Si(100)-(2×1), with one F on each dimer atom, recoil ejection of F from the surface, kick 50° from the outward normal at a random open azimuth to the F atom, which has 1 F-Si bond to the surface and is outermost, 1.18 nm² cell at 0 K | r2SCAN molecular dynamics (remark: not checked against measurements) | outward kinetic energy left to the F once it has escaped (estimated after a recoil of 9.212 eV) 0.26 eV | outward kinetic energy left to the F once it has escaped (estimated after a recoil of 10.39 eV) 0.74 eV | outward kinetic energy left to the F once it has escaped (estimated after a recoil of 12.92 eV) 1.74 eV